{"compound": "ZnS", "space_group": "P42/mnm, No. 136", "system": "(001) surface, 7.6 Å film", "method": "PET-OMat-S (machine-learned potential)", "γ_surf [J m⁻²]": 0.43}